{"formula": "In3BN2As2", "sg": "Cm", "xc": "HSE06 hybrid DFT", "volume [Å³ per atom]": 18.0}